DFT results

Within rev-vdW-DF2, C₂F₄ [P2₁/c, #14] is found to have a formation energy of -1.2 eV atom⁻¹.